Crystal & Space group & System & Method & Remark & Result \\
\hline
VRuCu$_2$ & No. 123 & - & TM & - & density of states within about 0.2 eV of the Fermi level 0.604 states/eV per atom; mean Fermi velocity 3.185 10⁵ m/s; spin polarisation near the Fermi level 8.80 %; largest spin moment on one atom 0.828 μB \\
IrRh6Cd & P4/mmm & on the lattice of IrRh6Zn & r²SCAN+SOC & doubtful: the average over energy may be far from the value at the Fermi level itself, and can even change the other way & density of states within about 0.2 eV of the Fermi level 0.953 states/eV per atom \\
Cu2V2Se3S3 & Pm & -0.75% uniaxial strain along [001] & r²SCAN+D3(BJ) & - & density of states within about 0.2 eV of the Fermi level 0.539 states/eV per atom; energy relative to the unstrained cell 0.272 meV/atom; uniaxial stress, positive in tension -0.662 GPa \\
TiTa$_5$Al$_2$ & No. 115 & constrained to the TiMo$_5$Al$_2$ lattice & AM05 & - & density of states within about 0.2 eV of the Fermi level 1.200 states/eV per atom \\
HfV$_2$N & No. 129 & - & r2SCAN & - & density of states within about 0.2 eV of the Fermi level 0.827 states/eV per atom \\
Ti$_6$Ge$_2$Pt & No. 189 & - & HISS+SOC & - & density of states within about 0.2 eV of the Fermi level 0.607 states/eV per atom \\
Pd$_5$Cu$_3$ & No. 123 & - & r²SCAN+D3(BJ)-ATM & - & density of states within about 0.2 eV of the Fermi level 0.952 states/eV per atom \\
SrRhIrGe$_2$ & No. 119 & biaxial ε$_∥$ = +0.5%, (110) plane & r2SCAN & - & density of states within about 0.2 eV of the Fermi level 0.245 states/eV per atom; energy relative to the unstrained cell 0.512 meV/atom; mean in-plane stress, positive in tension 0.997 GPa \\
Mn$_2$FeCoC$_4$ & No. 82 & -3.6% uniaxial strain parallel to [001] & PBEsol & - & density of states within about 0.2 eV of the Fermi level 0.462 states/eV per atom; spin polarisation near the Fermi level -84.33 %; largest spin moment on one atom 0.637 μB; energy relative to the unstrained cell 6.629 meV/atom; uniaxial stress, positive in tension -5.803 GPa \\
LuFe$_2$CoC & No. 123 & constrained to the ScFe$_2$CoC lattice & rVV10 & doubtful: a control may not isolate what it is meant to, or may not be quite as described & density of states within about 0.2 eV of the Fermi level 1.014 states/eV per atom; spin polarisation near the Fermi level -19.36 % \\
Hf2CoNiSi4 & Pm & - & PBEsol & - & density of states within about 0.2 eV of the Fermi level 0.341 states/eV per atom \\
In$_3$S$_4$ & No. 65 & -3% uniaxial strain parallel to [010] & LDA+SOC & - & density of states within about 0.2 eV of the Fermi level 0.139 states/eV per atom \\
Fe$_2$CoNi & No. 123 & - & PBEsol & - & density of states within about 0.2 eV of the Fermi level 1.124 states/eV per atom; mean Fermi velocity 3.002 10⁵ m/s; spin polarisation near the Fermi level -36.47 %; shear modulus (Hill average) 72.12 GPa; Young's modulus (Hill average) 190.9 GPa; elastic constant C11 215.1 GPa \\
Ba2Pd3O5 & Cmmm & at 15 GPa & LAK & - & density of states within about 0.2 eV of the Fermi level 0.442 states/eV per atom \\
MgTaRh$_2$ & No. 225 & - & r2SCAN & - & density of states within about 0.2 eV of the Fermi level 0.719 states/eV per atom; mean Fermi velocity 3.309 10⁵ m/s; elastic constant C11 188.7 GPa; elastic constant C12 210.5 GPa; elastic constant C44 90.65 GPa \\
Ti$_2$WAl$_2$ & No. 127 & - & WC & - & density of states within about 0.2 eV of the Fermi level 0.748 states/eV per atom \\
Hg$_2$Pt$_2$Ga & No. 127 & - & PBEsol & - & density of states within about 0.2 eV of the Fermi level 0.358 states/eV per atom; energy relative to the Immm structure 46.82 meV/atom \\
TiRh$_2$Al$_5$ & No. 10 & - & HSE06 & - & density of states within about 0.2 eV of the Fermi level 0.349 states/eV per atom; shear modulus (Hill average) 68.87 GPa; Young's modulus (Hill average) 179.2 GPa; Poisson's ratio (Hill average) 0.301; longitudinal speed of sound in a polycrystal 6.616 km/s; transverse speed of sound in a polycrystal 3.531 km/s \\
Hg$_2$PoTe & No. 123 & - & AM05+SOC & - & density of states within about 0.2 eV of the Fermi level 0.583 states/eV per atom; mean Fermi velocity 6.953 10⁵ m/s \\
In$_3$P$_2$Sb & No. 139 & at 3 gigapascals & vdW-DF2 & - & density of states within about 0.2 eV of the Fermi level 0.656 states/eV per atom \\
CoIrGe$_2$ & No. 4 & -0.8% uniaxial strain parallel to [001] & r2SCAN & - & density of states within about 0.2 eV of the Fermi level 0.343 states/eV per atom; energy relative to the unstrained cell 0.222 meV/atom; uniaxial stress, positive in tension -0.628 GPa \\
Sr$_2$Ni$_3$ZnGa$_4$ & No. 115 & - & PBEsol & - & density of states within about 0.2 eV of the Fermi level 0.663 states/eV per atom; shear modulus (Hill average) 24.73 GPa; Young's modulus (Hill average) 67.43 GPa; elastic constant C11 128.1 GPa; elastic constant C12 40.00 GPa; elastic constant C13 76.28 GPa \\
KLaNbTiO6 & F-43m & - & HSE06 & - & density of states within about 0.2 eV of the Fermi level 0.180 states/eV per atom \\
A15 Cr$_3$Rh & No. 223 & +1% biaxial strain in (001), no Poisson relaxation & r²SCAN+SOC & - & density of states within about 0.2 eV of the Fermi level 1.530 states/eV per atom; energy relative to the unstrained cell 4.805 meV/atom; mean in-plane stress, positive in tension 6.181 GPa \\
Sc2YSe & R3m & - & PBEsol & - & density of states within about 0.2 eV of the Fermi level 1.215 states/eV per atom; mean Fermi velocity 1.413 10⁵ m/s \\
β′-TaRu & - & biaxial ε$_∥$ = +1%, (100) plane & WC & - & density of states within about 0.2 eV of the Fermi level 1.018 states/eV per atom; mean Fermi velocity 4.803 10⁵ m/s \\
Hf$_5$Hg$_4$Al & No. 123 & constrained to the Hf$_5$Zn$_4$Al lattice & r²SCAN+SOC & - & density of states within about 0.2 eV of the Fermi level 0.469 states/eV per atom \\
Co$_4$Ni$_3$Cu & No. 10 & - & optPBE-vdW & - & density of states within about 0.2 eV of the Fermi level 1.065 states/eV per atom; spin polarisation near the Fermi level -70.60 %; largest spin moment on one atom 1.664 μB \\
Ti$_4$MnAu$_3$ & No. 123 & - & PBEsol & - & density of states within about 0.2 eV of the Fermi level 0.923 states/eV per atom; spin polarisation near the Fermi level -2.75 %; largest spin moment on one atom 0.306 μB \\
MnFeNi$_4$Ga$_2$ & No. 123 & - & PBEsol & - & density of states within about 0.2 eV of the Fermi level 0.747 states/eV per atom; spin polarisation near the Fermi level -48.60 %; largest spin moment on one atom 3.177 μB \\
6R-TaS$_2$ & No. 160 & sheared by +3.6% between the [11$\bar{2}$0] and [0001] axes & TM & - & density of states within about 0.2 eV of the Fermi level 0.576 states/eV per atom \\
Ti$_2$CoAl$_4$ & No. 8 & - & MS-PBEl & - & density of states within about 0.2 eV of the Fermi level 0.679 states/eV per atom \\